Simulation summary

r2SCAN run on TaAu5 (space group P4/mmm, tetragonal), V_Au (q = 0) (site 3 of 3), 24-atom cell finished: average outward displacement of the defect's nearest neighbors = -0.031 Å, maximum host-atom displacement Δr_max = 0.059 Å
r2SCAN run on Cd2HgTe3 (space group C2, monoclinic), Hg_Te (q = 0) (3-fold site), 24-atom cell finished: average outward displacement of the defect's nearest neighbors = 0.064 Å, maximum host-atom displacement Δr_max = 0.967 Å
r2SCAN run on Rh3Cu5 (space group R-3m, rhombohedral), Rh_Cu (q = 0) (site 2 of 3), 32-atom cell finished: average outward displacement of the defect's nearest neighbors = 0.012 Å, maximum host-atom displacement Δr_max = 0.021 Å
PBEsol run on CuCrS2 (space group R3m, rhombohedral), V_Cr (q = 0), 28-atom cell finished: average outward displacement of the defect's nearest neighbors = 0.023 Å, maximum host-atom displacement Δr_max = 0.225 Å
PBEsol run on PtPd3Sb (space group C2/m), neutral Sb vacancy, 30-atom cell finished: average outward displacement of the defect's nearest neighbors = -0.064 Å, maximum host-atom displacement Δr_max = 0.290 Å
r2SCAN run on YZrZn4 (space group F-43m, cubic), V_Zr (q = 0), 24-atom cell finished: average outward displacement of the defect's nearest neighbors = 0.028 Å, maximum host-atom displacement Δr_max = 0.319 Å
r2SCAN run on Pd9Cu2Bi (space group P4/mmm, tetragonal), V_Pd (q = 0) (site 2 of 4), 24-atom cell finished: average outward displacement of the defect's nearest neighbors = -0.053 Å, maximum host-atom displacement Δr_max = 0.124 Å
HSE06 run on ordered PbSe0.75Te0.25 (space group C2/m, monoclinic), Se_Pb (q = 0) (site 5 of 5), 32-atom cell finished: average outward displacement of the defect's nearest neighbors = -0.130 Å, maximum host-atom displacement Δr_max = 0.364 Å